DFT results

With ωB97M-V//PBE0-D3(BJ), we obtain for the gas-phase reaction SiH3F → SiH3 + F a bond dissociation enthalpy at 298 K of 627.4 kJ/mol, a Gibbs energy of reaction at 298 K and 1 bar of 587 kJ/mol, a Gibbs energy of reaction at 500 K and 1 bar of 558 kJ/mol and a Gibbs energy of reaction at 700 K and 1 bar of 529 kJ/mol.

With r2SCAN on HSE06 geometries, we obtain for an As-on-Al substitution in wurtzite AlN (charge +1, spin 1/2, about Cs symmetry, nucleus: Al with 4 N at 1.87 to 1.89 Å, 1.88 Å from the atom with the most spin, mean of 2 alike) (remark: this charge is never the stable one) a quadrupole coupling eQVzz/h of ²⁷Al of -2.77 MHz and a net spin on the atom (in its Voronoi cell) of 0.004 electrons.

Calculations on the reaction O-Ta(NMe2)4* + H → O-Ta(NMe2)3(NMeCH2)* + H2 (hydrogen abstraction by a radical; following O-H* + Ta(NMe2)5 → O-Ta(NMe2)4* + HNMe2; the grafted Ta is bonded to one O of the surface) on silanol-terminated SiO₂(101) in the α-cristobalite structure, α_OH = 4.9 OH/nm² (single silanols only) (periodic surface cell, 1.63 nm²) with RPBE//r2SCAN+rVV10 (remark: not checked against measurements) yield an adsorption energy before reaction (negative if bound) of 0.05 eV, a reaction energy (from the separated reactants to the separated products) of -0.94 eV, a reaction energy (from the separated reactants to the adsorbed products, before desorption) of -0.93 eV and a desorption energy of the gaseous product of -0.01 eV.

With transition-state theory on RPBE//r2SCAN+rVV10, we obtain for the reaction O-MoF5* + H2O → O-MoF4(OH)* + HF (co-reactant's ligand exchange; following O-H* + MoF6 → O-MoF5* + HF; the grafted Mo is bonded to two O of the surface) on m-HfO₂(1̄11) surface with mixed hydroxylation, 2.3 bridging and 2.3 terminal OH per nm² (periodic surface cell, 1.31 nm²) (remark: r2SCAN+rVV10 missed its lab check on barriers; a higher saddle may lie on the way; the barrier may be largely the molecule's release from another site; the reference surface relaxed to a lower form) a log10 of the rate of crossing the barrier in s⁻¹ (from the gas at 1 Torr, per free site, 300 °C) of -7.2, a log10 of the rate of crossing the barrier in s⁻¹ (from the gas at 1 Torr, per free site, 400 °C) of -5.9, a log10 of the rate constant of crossing the barrier in s⁻¹ (from the adsorbed state, 100 °C) of -11.0, a log10 of the rate constant of crossing the barrier in s⁻¹ (from the adsorbed state, 200 °C) of -6.0, a log10 of the rate constant of crossing the barrier in s⁻¹ (from the adsorbed state, 300 °C) of -2.7 and a log10 of the rate constant of crossing the barrier in s⁻¹ (from the adsorbed state, 400 °C) of -0.4.

Calculations on the Na interstitial in wurtzite GaN (growth conditions chosen to minimise the dopant's formation energy, Na chemical potential -0.15 eV referenced to the element) with r2SCAN with HSE06 band edges (remark: a lower state may be missing; not checked against measurements) yield a formation energy with Fermi level at valence band top (charge +1) of 1.39 eV and a formation energy with Fermi level in mid gap of 3.00 eV.

Calculations on a Cl atom (in Cl3Hf; bonded to Hf) of reacted HfCl4 (split into Cl3Hf (on Co and Si) and Cl (on Co and Si)) on bare CoSi2(111), ending in a Si-Co-Si trilayer (coverage 0.91 per nm²) with r2SCAN on r2SCAN+rVV10 geometries (remark: other products may be lower) yield a Bader charge of Cl (ground state) of -0.59 e, a Bader charge of Cl (with the core hole, counting its charge) of 0.04 e and an adsorbate's gain of Bader electrons with the core hole (which overstates the charge transfer) of 0.67.

Calculations on an In atom (neighbours O at 2.05, 2.13, 2.16, 2.26 and 2.37 Å; nearest metal Ga at 2.79 Å; 2.13 Å from the defect) at an O vacancy (charge +1; the missing O was bonded to 1 In, 1 Ga and 1 Zn; nearest metals Ga at 1.9 Å, In at 2.1 Å, Zn at 2.1 Å, Zn at 3.4 Å and Ga at 3.5 Å) in amorphous indium gallium zinc oxide with an atomic ratio of In:Ga:Zn = 1:2:1 with DFT (r2SCAN) (remark: not checked against measurements; a learned potential made the glass; this method's Ga and In couplings were 30 to 70% too small in two measured radicals; the isotropic part lacks core polarization; this form is never the stable one in HSE06) yield an isotropic ¹¹⁵In hyperfine coupling of 1224 MHz, a principal ¹¹⁵In hyperfine value (smallest in size) of 1179 MHz, a principal ¹¹⁵In hyperfine value (middle in size) of 1180 MHz and a principal ¹¹⁵In hyperfine value (largest in size) of 1314 MHz.

With RPBE//rev-vdW-DF2, we obtain for the Ir(CH₂CHCH₂)₃ adsorbate on Ir(211) (remark: the same calculation in rev-vdW-DF2 missed its lab check) an adsorption energy (negative if bound) of -2.86 eV and a formation energy (against Ir(s), CH4(g) and H2(g)) of 8.90 eV.

With DD-RSH-CAM, we obtain for a Nb-on-Si substitution in zircon (ZrSiO₄) (remark: this method missed its lab check) a highest stable charge of 1 e and a lowest stable charge of -1 e.

Calculations on a single Ge adatom on bare Ge(100), with buckled dimers (p(2×2)) with rev-vdW-DF2 (remark: not checked against measurements) yield an adsorption energy from the free atom (negative if bound) of -3.340 eV.

Calculations on NH₃ on OH-terminated 4H-SiC(0001), all top-layer Si dangling bonds capped by OH (molecular adsorbate, areal density 1.02 nm⁻²) with CCSD(T)-corrected RPA+rSE//r2SCAN+rVV10 (remark: not checked against measurements; an idealized termination) yield an adsorption energy (negative if bound) of -0.39 eV.

With r2SCAN+rVV10, we obtain for HfI4 adsorbed on a full inhibitor layer of ethanol (bound by EtOH → C2H5O* + ½ H2; 4.7 per nm²), less one molecule per cell, on Cu(111) (clean surface) (simulation cell cross-section 1.48 nm²) (remark: the inhibitors move aside, over an unknown barrier) a shortest distance from the molecule's Hf to the surface's Cu of 2.84 Å, a shortest distance from the molecule's I to the surface's Cu of 2.60 Å, a shortest distance from the molecule's Hf to an inhibitor's O of 1.87 Å, a height of the precursor's Hf above the undisturbed layer's top heavy atom of -0.7 Å and a net Bader charge of the adsorbed molecule of 0.24 e.

Calculations on MoOCl₃(a) → MoOCl₂(a) + Cl(a) on the Mo(321) facet with r2SCAN+rVV10//rev-vdW-DF2 (remark: this method puts whole depositions too far uphill) yield a reaction energy (each species adsorbed separately) of -0.81 eV.

Calculations on a Zn atom (neighbours O at 1.85 and 2.00 Å; nearest metal Ga at 2.71 Å; 2.17 Å from the defect) with the most spin in its sphere at an O vacancy (charge +1; the missing O was bonded to 2 Ga and 1 Zn; nearest metals Ga at 1.9 Å, Zn at 2.2 Å, Ga at 2.9 Å, Ga at 3.0 Å and Ga at 3.6 Å) in amorphous GaZnO_x (Ga/Zn = 1/1) with LAK on r2SCAN geometries (remark: not checked against measurements; a learned potential made the glass; the isotropic part lacks core polarization; this form is never the stable one in HSE06) yield an isotropic ⁶⁷Zn hyperfine coupling of 358 MHz, a principal ⁶⁷Zn hyperfine value (smallest in size) of 346 MHz, a principal ⁶⁷Zn hyperfine value (middle in size) of 349 MHz and a principal ⁶⁷Zn hyperfine value (largest in size) of 380 MHz.

With r2SCAN+rVV10, we obtain for the Pt(001)/P4mm-PbTiO₃(001)/Pt(001) junction in short circuit (17 cation planes thick, ending in PbO, fcc Pt strained to fit the film, abrupt single-domain model, with Ca in place of all the outermost cations at its top interface, polarized toward the top interface) (remark: not checked against measurements; carriers spilled into the film in r2SCAN+rVV10, so barriers and fields reflect a pinned band edge, not the interface) an out-of-plane zero-field polarization of the structure in the film's middle of 57.7 μC/cm² and an electric displacement field in the film's middle of 55.0 μC/cm².

Calculations on the isolated neutral Co–Os diatomic system (putative electronic ground state) with scalar-relativistic r2SCAN yield an energy of the next electron configuration found above the lowest (0.9 Å apart) of 0.52 eV, an energy of the next electron configuration found above the lowest (1 Å apart) of 0.18 eV, an energy of the next electron configuration found above the lowest (1.1 Å apart) of 0.04 eV, an energy of the next electron configuration found above the lowest (1.2 Å apart) of 0.26 eV, an energy of the next electron configuration found above the lowest (1.3 Å apart) of 0.35 eV and an energy of the next electron configuration found above the lowest (1.4 Å apart) of 0.26 eV.